Si$_{5}$C in P$\bar{6}$m2, gallium-for-silicon substitution (site 3 of 5), site fraction 1/30 by r²SCAN => density of states within about 0.4 eV of the Fermi level 0.093 states/eV per atom